DFT results

At the HSE06@PBE level, the (010) surface of Li2GaAlO4 [C2/m] (4.3 Å film) shows a computed E$_{g}$ of 3.70 eV.
At the PBE level, SrMg [Pm-3m] shows a heat of formation of -0.06 eV atom⁻¹.
According to PBE, neutral fluorine in an interstitial position (F$_\text{i}$) in Ga$_{3}$AlP$_{4}$ [P$\bar{4}$m2] (cell size N$_{atoms}$ = 32) has a maximum host-atom displacement Δr$_{max}$ of 0.267 Å.
At the PBEsol level, BaCP$_{2}$ [R$\bar{3}$m] shows an a-axis lattice constant of 5.186 Å, a unit-cell edge length c of 17.27 Å, a theoretical density of 2.617 g/cm³, a mean nearest-neighbour distance of 2.046 Å and a shortest nearest-neighbor distance of 1.649 Å.
At the PBEsol level, the (001) surface of Hf$_{2}$NbN$_{3}$ [Immm] (19.0 Å thin film) shows a work function φ of 3.61 eV.
At the PBEsol level, the (11$\bar{2}$0) surface of Pb$_{5}$S$_{3}$Se$_{2}$ [R$\bar{3}$m] (6.3 Å thin film) shows a computed E$_{g}$ of 0.00 eV.
According to PBE, a nitrogen substitutional on oxygen (N$_\text{O}$) in SiO$_{2}$ [I4$_{1}$/amd] (N doping level: 12.5%) (remark: doubtful) has a maximum atom-resolved spin moment of 0.292 Bohr magnetons.
According to r2SCAN, the (11-20) surface of LuThAl6 [P-6m2] (12.6 Å film) has an E$_{surf}$ of 1.39 J/m².